orthorhombic SnCaO3
functional: r2SCAN
phononic thermal conductivity κph parallel to the crystallographic a axis at 300 K from the BTE at the r2SCAN level: 6.59 W/(m·K)
b-axis κl at T = 300 K obtained by solving the BTE with the r²SCAN functional: 7.02 W/(m·K)
c-axis lattice thermal conductivity at 300 K from the Boltzmann transport equation with r2SCAN: 6.90 W/(m·K)
phonon mean free path at which the normalized cumulative κL reaches 0.5 (BTE with r2SCAN, T = 300 K): 33.4 nm
mean κ_lat at 300 K with no phonon–isotope scattering (r2SCAN phonon BTE): 6.90 W/(m·K)
four-phonon scattering rate of heat-carrying phonons normalized to their total rate at 300 K (Boltzmann equation, r2SCAN functional): 13.1 %
experiment: thermal conductivity 0.0333 W/(cm K), or 3.33 W/(m K) (338.6 K, specimen density 5.08 g/cm3, 0.57% water absorption), thermal conductivity 0.0327 W/(cm K), or 3.27 W/(m K) (318.7 K, specimen density 5.08 g/cm3, 0.57% water absorption)

CrMg3N4 (Pmn2_1, orthorhombic)
functional: r2SCAN
phononic thermal conductivity κph parallel to the crystallographic a axis at 300 K from the BTE at the r2SCAN level: 29.45 W/(m·K)
b-axis κl at T = 300 K obtained by solving the BTE with the r²SCAN functional: 23.26 W/(m·K)
c-axis lattice thermal conductivity at 300 K from the Boltzmann transport equation with r2SCAN: 29.16 W/(m·K)
phonon mean free path at which the normalized cumulative κL reaches 0.5 (BTE with r2SCAN, T = 300 K): 98.1 nm
mean κ_lat at 300 K with no phonon–isotope scattering (r2SCAN phonon BTE): 28.09 W/(m·K)
four-phonon scattering rate of heat-carrying phonons normalized to their total rate at 300 K (Boltzmann equation, r2SCAN functional): 2.8 %

NaGeSbTe3 (P3m1, trigonal)
functional: r²SCAN+rVV10
phononic thermal conductivity κph parallel to the crystallographic a axis at 300 K from the BTE at the r2SCAN level: 1.10 W/(m·K)
b-axis κl at T = 300 K obtained by solving the BTE with the r²SCAN functional: 1.10 W/(m·K)
c-axis lattice thermal conductivity at 300 K from the Boltzmann transport equation with r2SCAN: 0.58 W/(m·K)
phonon mean free path at which the normalized cumulative κL reaches 0.5 (BTE with r2SCAN, T = 300 K): 6.6 nm
mean κ_lat at 300 K with no phonon–isotope scattering (r2SCAN phonon BTE): 0.93 W/(m·K)
four-phonon scattering rate of heat-carrying phonons normalized to their total rate at 300 K (Boltzmann equation, r2SCAN functional): 13.1 %

Zn2PN3 (Cmc2_1, orthorhombic)
functional: r2SCAN
phononic thermal conductivity κph parallel to the crystallographic a axis at 300 K from the BTE at the r2SCAN level: 29.61 W/(m·K)
b-axis κl at T = 300 K obtained by solving the BTE with the r²SCAN functional: 26.88 W/(m·K)
c-axis lattice thermal conductivity at 300 K from the Boltzmann transport equation with r2SCAN: 33.73 W/(m·K)
phonon mean free path at which the normalized cumulative κL reaches 0.5 (BTE with r2SCAN, T = 300 K): 335.0 nm
mean κ_lat at 300 K with no phonon–isotope scattering (r2SCAN phonon BTE): 31.48 W/(m·K)
four-phonon scattering rate of heat-carrying phonons normalized to their total rate at 300 K (Boltzmann equation, r2SCAN functional): 5.3 %